Formula  Space group  Theory  Remark  Result
silver cadmium iodide  P-42m  GGA-PBEsol  -  electron effective mass 0.22 m₀
Br1 Pb2 Sb1  R-3m  r²SCAN  without LO-TO splitting  maximum zone-center phonon frequency (no LO-TO splitting) 116 1/cm
Cr3VCN  Imm2  LDA  -  computed band gap 0.00 eV
Nb4 Ni1  Fmmm  HSE  without LO-TO splitting  maximum zone-center phonon frequency (no LO-TO splitting) 235 1/cm
O6 Pb2 Ru1 Sr1  R-3  GGA-PBEsol  -  total magnetic moment per atom 0.15 μB/atom
Mo3 N4 V1  P-3m1  MACE-MPA-0 (machine-learned potential)  -  Hill shear modulus 188.2 GPa; Young's modulus (Voigt–Reuss–Hill average) 489.1 GPa; stiffness matrix element C11 625.0 GPa; stiffness matrix element C12 281.1 GPa; stiffness matrix element C13 265.6 GPa; stiffness matrix element C33 799.9 GPa
Ge9 Si1  I-4  GGA-PBEsol  -  Hill shear modulus 49.97 GPa; Young's modulus (Voigt–Reuss–Hill average) 121.1 GPa; stiffness matrix element C11 128.1 GPa; stiffness matrix element C12 36.73 GPa; stiffness matrix element C13 45.46 GPa; stiffness matrix element C33 119.5 GPa
stannite CuMn2InSe4  -  HSE  -  wavenumber of the lowest-lying optical phonon at the Brillouin zone centre (negative if imaginary) 59.74 1/cm